DFT results

formula	space group	system	functional	result
Sc4AsS4	I4/m	-	r²SCAN	length of lattice vector a 8.354 angstrom; c-axis lattice parameter 5.220 angstrom
Sr2ScSbO6	I4/m, No. 87	-	r²SCAN	length of lattice vector a 5.662 angstrom; c-axis lattice parameter 8.126 angstrom
Pd4Ag	C2/m, No. 12	Cu dopant on a Pd site (Cu_Pd) (next to 4 Ag and 8 Pd), on 1 of 28 sublattice sites	r²SCAN	length of lattice vector a 4.825 angstrom; unit-cell edge length b 13.93 angstrom; c-axis lattice parameter 2.775 angstrom; average nearest-neighbor distance at the 12-coordinate dopant site 2.757 angstrom; lattice volume change on a per-atom basis -0.559 %
Ba2AuAg3Sn4	P-4m2, No. 115	-	r²SCAN	length of lattice vector a 4.843 angstrom; c-axis lattice parameter 11.40 angstrom
Mo4S2SeTe5	P3m1, No. 156	-	r2SCAN+rVV10	length of lattice vector a 3.420 angstrom; c-axis lattice parameter 27.24 angstrom
AlB2-type scandium diboride	-	Pb dopant on a Sc site (Pb_Sc), on 1 of 8 sublattice sites	r²SCAN	length of lattice vector a 3.137 angstrom; c-axis lattice parameter 3.651 angstrom; average nearest-neighbor distance at the 12-coordinate dopant site 2.677 angstrom; lattice volume change on a per-atom basis 3.189 %
lithium metagallate	I-42d, No. 122	-	r²SCAN	length of lattice vector a 4.450 angstrom; c-axis lattice parameter 8.656 angstrom
MoPt2	Cmmm, No. 65	-	r²SCAN	length of lattice vector a 4.464 angstrom; unit-cell edge length b 7.726 angstrom; c-axis lattice parameter 2.675 angstrom; crystal density 17.50 g/cm3; average distance from each atom to its closest neighbor 2.609 angstrom; mean nearest-neighbour (NN) distance of molybdenum for a coordination number of 14 2.870 angstrom